First-principles data

rock-salt SrTe (space group Fm-3m)
functional: r2SCAN
volume: 38 Å³ per atom

MgAg₂Cd (space group Fm-3m)
functional: r2SCAN
root-mean-square Fermi velocity: 14.45 10⁵ m/s
plasma frequency along a: 8.73 eV
plasma frequency along b: 8.73 eV
plasma frequency along c: 8.73 eV

AlS (space group R3m)
functional: r2SCAN+D4
calculated excess of a free layer's least direct gap over its band gap: 0.68 eV
depth of a free layer's highest filled level below the vacuum's: 6.39 eV
step in the vacuum level across a free layer: 0.00 eV
calculated excess of a free layer's band gap over the crystal's: 0.58 eV
net moment of a free layer: 0 μB per nm²

Ca2Ge2As3P (space group C2)
functional: r2SCAN
net moment: 0.0 μB per atom

Ag₂MnSiS₄ (space group I-4)
functional: r2SCAN, for one domain at 0 K
size of the longitudinal piezoelectric coefficient d along c: 0.0 pC/N

In₃SbSe₆ (space group P-1)
functional: DD-r2SCANH with spin-orbit coupling
excess of the least direct gap over the band gap by DD-r2SCANH: 0.22 eV

CaHf₃N₄ (space group P6₃/mmc)
functional: r2SCAN
energy of formation: -1.9 eV per atom

BaMn3O6 (space group C2/m)
functional: r2SCAN, with independent particles
film's extinction coefficient k at 248 nm: 0.93
film's refractive index n at 248 nm: 2.00

Cu₂CdGeTe₂S₂ (space group Pmn2₁)
functional: r2SCAN
energy of formation: -0.3 eV per atom

Ag₂BeSnTe₄ (space group I-4)
functional: r2SCAN
volume: 30 Å³ per atom

KNa₂BN₂ (space group I4/mmm)
functional: G0W0@r2SCAN
calculated excess of the least direct gap over the band gap by G0W0, before the exciton: 0.39 eV

Sr₂RuNbO₆ (space group I4/m)
functional: r2SCAN, for the best-conducting or the mean polarisation
energy of the lowest plasmon for the best-conducting or the mean polarisation: 0.89 eV